DFT results

CuHgSBr (Pmma)
functional: PBE
largest Cu–ligand distance in the first coordination shell: 2.789 Å